First-principles data

crystal	space group	method	mean atomic volume [Å³ per atom]
RuNiSi$_4$	C2/m, No. 12	GGA-PBE	14.0